Calculated properties

rhombohedral lead sesquioxide (Pb2O3) (R-3) / PBEsol / E_f: -0.99 eV atom⁻¹ [observed: Pb2O3 (P21/c): formation enthalpy -491.7 kJ/mol (298 K)]
orthorhombic V2CSi (Pmn21) / r2SCAN+SOC / E_f: -0.38 eV atom⁻¹
monoclinic PbZn3Se2Te2 (Cm) / PBEsol / E_f: -0.30 eV atom⁻¹
rhombohedral BaS2O6 (R3) / r2SCAN+D3(BJ) / E_f: -1.95 eV atom⁻¹
tetragonal HfZrZn2Cu2Al2 (P-4m2) / PET-OMAD-S (machine-learned potential) / E_f: -0.25 eV atom⁻¹
orthorhombic PbZn3SeTe3 (Pmm2) / r2SCAN+rVV10 / E_f: -0.45 eV atom⁻¹
monoclinic CdGe2I6 (C2/m) / rVV10 / E_f: -0.78 eV atom⁻¹
hexagonal VIr3 (P63/mmc) / optB88-vdW / E_f: -0.51 eV atom⁻¹
monoclinic Ca2CdIBr5 (Cm) / HSE06+D3(BJ) / E_f: -1.99 eV atom⁻¹
trigonal Mg2Al2Se5 (P-3m1) / PBEsol+D3(BJ) (remark: doubtful: it includes the strain energy of another functional's geometry) / E_f: -0.98 eV atom⁻¹
tetragonal TiNb2N (P4/nmm) / TM / E_f: -0.82 eV atom⁻¹
monoclinic Cd4Se3Te (Cm) / MACE-MPA-0 (machine-learned potential) / E_f: -0.59 eV atom⁻¹
monoclinic Cd2HgZnTe4 (Cm) / PBEsol / E_f: -0.32 eV atom⁻¹
tetragonal Zr5Pt3 (P-4m2) / rev-vdW-DF2 (remark: doubtful: it includes the strain energy of another functional's geometry) / E_f: -0.77 eV atom⁻¹
trigonal Sn3Ge8Pb (P3m1) / LDA / E_f: 0.11 eV atom⁻¹
orthorhombic BaAgAuS2 (Cmme) / PET-OMAD-S (machine-learned potential) / E_f: -0.89 eV atom⁻¹
tetragonal Co2AlSi (P4/mmm) / HSE06 / E_f: -0.51 eV atom⁻¹
hexagonal Mg2InN (P63/mmc) / rMS-RPBEl / E_f: -0.40 eV atom⁻¹
tetragonal PdCuIn4 (I422) / LDA (remark: doubtful: it includes the strain energy of another functional's geometry) / E_f: -0.22 eV atom⁻¹
pyrite palladium diselenide / AM05 (remark: doubtful: it includes the strain energy of another functional's geometry) / E_f: -0.28 eV atom⁻¹
monoclinic KLi5F6 (C2/m) / PBEsol+D3(BJ) / E_f: -3.02 eV atom⁻¹
trigonal NbAlN2 (P3m1) / PBEsol / E_f: -0.95 eV atom⁻¹
hexagonal ZrZn2 (P63/mmc) / PBEsol / E_f: -0.25 eV atom⁻¹ [observed: ZrZn2 (Fd-3m): formation enthalpy -148 kJ/mol (298 K)]
tetragonal NiAu4Ag (P4/mmm) / PBEsol / E_f: 0.00 eV atom⁻¹